Relaxed structures from a DFT study of the aqueous cleavage of the Ge-Ge bond of GeH2(GeH3)-GeH3 (a cluster model of germanium) by water; 6 further explicit waters

They can include metastable forms and fragments. Learned potentials proposed many of the starting structures.

The reactants' complex (3 Ge, 22 H and 7 O atoms, singlet), relaxed in B3LYP-D4 in a continuum of water:
32
pbc="F F F"
Ge 2.239 -1.633 -1.78
Ge 1.578 0.392 -0.602
Ge 2.997 0.786 1.337
O -1.447 2.132 -2.15
O -2.45 1.493 0.346
O -0.664 -2.506 0.954
O -1.454 -0.475 -3.055
O -0.084 -0.864 3.051
O -0.715 1.707 2.414
O -2.487 -1.157 -0.549
H 1.992 -2.871 -0.891
H 1.431 -1.821 -3.085
H 3.736 -1.6 -2.148
H 1.668 1.604 -1.558
H 0.114 0.263 -0.156
H 4.433 1.137 0.892
H 2.463 1.957 2.192
H 3.067 -0.469 2.23
H -1.783 1.972 -1.235
H -0.522 2.398 -2.029
H -1.821 1.606 1.108
H -3.273 1.93 0.614
H -0.297 -1.472 2.295
H 0.132 -2.618 0.411
H -1.391 0.479 -2.8
H -0.534 -0.775 -3.129
H -0.61 -1.193 3.795
H -0.476 0.774 2.653
H 0.122 2.109 2.132
H -1.307 -2.02 0.372
H -2.125 -1.016 -1.455
H -2.531 -0.249 -0.175

The products' complex (3 Ge, 22 H and 7 O atoms, singlet), relaxed in B3LYP-D4 in a continuum of water:
32
pbc="F F F"
Ge -2.664 0.407 2.896
Ge -3.078 0.342 0.496
Ge 2.142 -0.356 2.429
O -0.72 0.153 -2.944
O -0.353 -2.312 -0.002
O 3.09 -0.346 -1.64
O 1.443 1.815 -2.255
O -1.447 0.158 -0.335
O 1.024 -1.984 -2.388
O 0.23 2.23 0.16
H -3.969 0.711 3.658
H -2.11 -0.95 3.369
H -1.631 1.506 3.207
H -3.717 1.631 -0.064
H -3.845 -0.898 0.007
H 2.355 1.142 2.141
H 2.815 -1.187 1.322
H 2.774 -0.706 3.787
H 0.421 -1.3 -2.752
H -1.141 0.152 -2.045
H 0.637 -0.665 2.46
H 0.202 -2.3 0.792
H 2.1 1.111 -2.043
H 3.161 -0.42 -0.676
H -1.44 0.26 -3.583
H 0.685 1.318 -2.633
H -0.827 0.89 -0.074
H -0.74 -1.401 -0.053
H 0.6 -2.213 -1.526
H 2.386 -0.999 -1.89
H 0.873 2.063 0.865
H 0.744 2.149 -0.685

An intermediate (3 Ge, 22 H and 7 O atoms, singlet), relaxed in B3LYP-D4 in a continuum of water:
32
pbc="F F F"
Ge 1.574 3.205 -2.126
Ge -0.665 2.972 -1.208
Ge -2.78 0.034 1.492
O 1.732 0.807 1.326
O 0.903 -2.979 0.919
O -0.576 1.261 -0.387
O 0.528 -1.116 2.92
O -1.432 -2.673 -0.619
O 0.101 -0.704 -1.819
O 2.458 -1.094 -0.479
H 1.694 4.563 -2.839
H 1.815 2.061 -3.123
H 2.585 3.122 -0.971
H -1.032 3.852 -0.006
H -1.828 2.859 -2.207
H -3.26 -1.415 1.015
H -4.21 0.534 1.962
H -2.274 -0.443 2.928
H 0.979 1.129 0.794
H 1.313 0.179 1.965
H 1.537 -2.442 0.398
H 0.077 -2.959 0.389
H -0.316 0.457 -1.009
H -1.38 0.94 0.236
H -0.422 -0.901 2.949
H 0.604 -1.835 2.244
H -1.864 -3.41 -1.078
H -2.132 -2.249 -0.083
H 1.006 -0.894 -1.471
H -0.459 -1.447 -1.491
H 3.374 -1.059 -0.793
H 2.349 -0.353 0.173

An intermediate (3 Ge, 22 H and 7 O atoms, singlet), relaxed in B3LYP-D4 in a continuum of water:
32
pbc="F F F"
Ge 2.311 2.362 -0.094
Ge 0.115 1.637 0.641
Ge -3.694 0.502 -0.614
O 1.104 0.972 2.628
O 0.956 -1.683 2.336
O -0.878 2.119 -1.106
O 0.281 0.519 -2.858
O -1.328 -2.212 0.701
O 0.352 -1.847 -1.458
O 2.625 -1.769 0.122
H 3.316 1.209 0.077
H 2.764 3.548 0.777
H 2.268 2.789 -1.571
H -0.763 2.563 1.483
H -0.305 0.178 0.556
H -4.15 -0.654 -1.618
H -5.173 0.854 -0.123
H -3.41 -0.508 0.607
H -0.461 1.567 -1.84
H 0.591 1.263 3.399
H 1.621 -1.76 1.61
H 0.104 -1.855 1.881
H 0.279 -2.624 -2.033
H -1.824 1.756 -1.026
H 1.209 0.787 -2.952
H 0.309 -0.339 -2.365
H -1.726 -3.095 0.767
H -2.088 -1.592 0.679
H 2.997 -0.878 0.033
H -0.312 -1.987 -0.737
H 1.873 -1.791 -0.518
H 1.039 -0.028 2.615
